First-principles data

1. beta-trisilicon tetranitride, vacancy on N's site, site N 6h, q=+1, no ph-e scattering, n<sub>def</sub> = 1e20 cm^-3, directional avg.: HSE06 (partly with r²SCAN force constants) + T-matrix and Boltzmann transport (remark: the same calculation in r2SCAN missed its lab check on dopants that give free carriers; the defect's scattering is probably a little low; this method makes the pure crystal's conductivity far too high; a lower structure may have been missed; this charge state may not be the stable one) defect-induced thermal resistivity at 300 K 7.1 m K/kW